Calculated properties

## SrSnS2 (Cm), (010) surface, 11.7 Å film
r2SCAN meta-GGA results
theoretical direct band gap: 1.843 eV